First-principles data

Tl2In2Ga2Te9 (P-4), (210) surface
functional: r²SCAN
remark: perhaps lowered by a distortion
surface energy: 0.19 J/m2

CuGaAlF$_7$ (Imma)
functional: r²SCAN+D4
shear modulus: 45 GPa
Young's modulus: 114 GPa